PBEsol+D3(BJ) run on Sb2AsS2 [C2/m], Al on the S site (3-fold site), doped with 12.5% aluminum finished: density of states within about 0.4 eV of the Fermi level = 0.234 states/eV per atom
PBEsol run on Ti5Mo3Al4N4 [P3m1], Ga on the Al site (site 3 of 4), doped with 25% gallium finished: density of states within about 0.4 eV of the Fermi level = 0.537 states/eV per atom
LAK run on B2 NiAl finished: density of states within about 0.4 eV of the Fermi level = 0.459 states/eV per atom
LDA run on PtCu3 [Pm-3m], Ru substituting for Pt, 1 in 8 finished: density of states within about 0.4 eV of the Fermi level = 0.593 states/eV per atom, net spin moment of the cell = 0.002 μB, largest spin moment on one atom = 0.000 μB, spin polarisation near the Fermi level = -2.97 %
r²SCAN run on Ti3Si [Cmcm], Bi on the Si site, 1-in-8 replacement (remark: doubtful: the cells may differ in a second way, such as a distortion that only some of them made, so their differences needn't come from the stated change) finished: density of states within about 0.4 eV of the Fermi level = 0.943 states/eV per atom
r2SCAN+SOC run on ThIr2Ge2 [P4/nmm] finished: density of states within about 0.4 eV of the Fermi level = 0.473 states/eV per atom
r²SCAN run on Ti3TaAl2N2 [P3m1] finished: density of states within about 0.4 eV of the Fermi level = 0.403 states/eV per atom
vdW-DF3-opt2 run on Au3CuIn [P21/c] finished: density of states within about 0.4 eV of the Fermi level = 0.276 states/eV per atom